Calculated properties

K2SrP4O12 (No. 82) by DFT-PBEsol => proportion of the expansion from γ > 0 modes offset by γ < 0 modes at 300 K in PBEsol 0.0 %
CsRbGeF6 (P3m1) by DFT-PBEsol => proportion of the expansion from γ > 0 modes offset by γ < 0 modes at 300 K in PBEsol 2 %